amorphous HfO2 film surface with an areal OH density of 6.7/nm², reaction O-H* + Si2H6 → O-SiH2(SiH3)* + H2, 1.19 nm² supercell, gas pressure 10 Pa by transition-state theory on r2SCAN+rVV10 (remark: this method missed its lab check on sticking probabilities; one patch of a glass that a learned potential made) -> Arrhenius parameter E_a for the rate constant from the adsorbed state at 250 °C 0.67 eV, log10 of the prefactor of the reaction from the adsorbed state in s⁻¹ at 250 °C 10.7, log10 of the first-order rate constant for reaction of the adsorbed species, in s⁻¹, at 250 °C 4.3, log10 of the back-reaction rate constant in s⁻¹ at 250 °C 4.0, log10 of the reaction probability at 250 °C -6.1